According to r2SCAN, Ir_Cd in zinc blende cadmium(II) sulfide (remark: this charge state isn't settled) has a nearest-neighbour distance dNN of Ir (neighbour: S), charge +1 of 2.30 Å and a distance of the Ir atom from the lattice site, charge +1 of 0.02 Å.